1. KAl2Br7 [P21/c], (001) surface, ending in Br (out of KBr3) over AlBr, Br, KBr2 (out of KBr3) and Br: r2SCAN+rVV10 surface energy 0.2 J/m²
2. EuCuAs [P63/mmc], (10-11) surface, ending in half a plane of Eu over Cu: r2SCAN meta-GGA surface energy 1.0 J/m²
3. Pr2AuP3 [Pnma], (001) surface, ending in PrP over Au: r2SCAN meta-GGA surface energy 1.0 J/m²
4. Er2ReB6 [Pbam], (041) facet, terminated by B over 2 B: r2SCAN meta-GGA surface energy 2.4 J/m²
5. LaFe2AsN [Cmcm], (001) facet, terminated by half a plane of LaAs over Fe: r2SCAN meta-GGA surface energy 1.7 J/m²
6. Ba2ZnMoO6 [Fm-3m], (111) surface, ending in half a plane of Zn over BaO3: r2SCAN meta-GGA surface energy 0.9 J/m²
7. Sr2CaIrO6 [P21/c], (10-1) surface, ending in O over O: r2SCAN meta-GGA surface energy 1.3 J/m²
8. cubic Sr2MgWO6, (111) facet, terminated by half a plane of Mg over SrO3: r2SCAN meta-GGA surface energy 1.4 J/m²
9. CsBeAsO4 [Pna21], (010) facet, terminated by O over Cs, O and Be: r2SCAN meta-GGA surface energy 0.4 J/m²
10. NaBaPdH3 [P63/mmc], (10-11) surface, ending in half a plane of Na over BaH: r2SCAN meta-GGA surface energy 0.6 J/m²
11. Ag2Ni2AsO6 [C2/m], (13-1) facet, terminated by O over 2 O: r2SCAN meta-GGA surface energy 0.7 J/m²
12. Cu3PSe2S2 [Pmn21], (100) surface, ending in half a plane of Cu over S: r2SCAN meta-GGA surface energy 0.4 J/m²
13. Pd5AuGe [P4/mmm], (112) facet, terminated by 2 Pd over PdAuGe: r2SCAN meta-GGA surface energy 1.3 J/m²
14. MoRu3 [Pmmn], (100) facet, terminated by MoRu3 over MoRu3: r2SCAN meta-GGA surface energy 2.5 J/m²
15. tetragonal zircon BiVO4 [I41/amd], (110) facet, terminated by 2 O over BiV: r2SCAN meta-GGA surface energy 0.6 J/m²
16. Mo2As3 [C2/m], (100) facet, terminated by As over As and As: r2SCAN meta-GGA surface energy 0.7 J/m²
17. alpha-NiMoO4, (11-1) facet, terminated by 2 O over O: r2SCAN+U surface energy 0.9 J/m²
18. pyrite-type PbO2, (111) facet, terminated by 3 O over Pb4O2: r2SCAN meta-GGA surface energy 0.9 J/m²
19. BaMn2Bi2 [I4/mmm], (001) facet, terminated by half a plane of Ba over Bi: r2SCAN+rVV10 surface energy 0.6 J/m²
20. hcp Ho [P63/mmc], (0001) facet, terminated by Ho over Ho: r2SCAN meta-GGA surface energy 1.1 J/m²
21. LaIr2Si [Cmcm], (100) surface, ending in LaIr2Si over LaIr2Si: r2SCAN meta-GGA surface energy 1.8 J/m²
22. BiScO4 [Cmmm], (311) facet, terminated by O over O and BiSc: r2SCAN meta-GGA surface energy 0.9 J/m²
23. Sc6SiTe5 [C2/m], (010) surface, ending in Te over Te and 2 Sc: r2SCAN meta-GGA surface energy 0.6 J/m²
24. Tm2Cu2In [P4/mbm], (201) facet, terminated by Cu over Tm: r2SCAN meta-GGA surface energy 1.2 J/m²
25. ScHfSb [P4/nmm], (001) facet, terminated by Sc over Sb: r2SCAN meta-GGA surface energy 0.8 J/m²
26. RbAu5 [P6/mmm], (11-21) facet, terminated by half a plane of Au over RbAu4: r2SCAN meta-GGA surface energy 0.7 J/m²
27. La3CuO6 [P2/m], (001) facet, terminated by half a plane of LaO2 over La: r2SCAN meta-GGA surface energy 1.0 J/m²
28. CrP2 [C2/m], (001) facet, terminated by P over Cr: r2SCAN meta-GGA surface energy 1.6 J/m²
29. PuSbTe [P4/nmm], (001) surface, ending in Te over Pu: r2SCAN+rVV10 surface energy 0.5 J/m²
30. Ca2MgRuO6 [P21/c], (010) facet, terminated by O over O: r2SCAN meta-GGA surface energy 1.1 J/m²
31. K3NpO4(OH)2·2H2O [P21/c], (010) facet, terminated by H over KO: r2SCAN meta-GGA surface energy 0.3 J/m²
32. Fe6GeSi [P4/mmm], (001) facet, terminated by half a plane of FeGe over 2 Fe: r2SCAN meta-GGA surface energy 2.2 J/m²